Computed values

W₃Ni₂Ir₂ (Cmmm) | r2SCAN | C11 541 GPa | C12 240 GPa | C13 208 GPa | C22 563 GPa | C23 141 GPa | C33 646 GPa
RbTmMgTe3 (Cmcm) | HSE06 (remark: 4f levels left out) | computed energy band gap 2.4 eV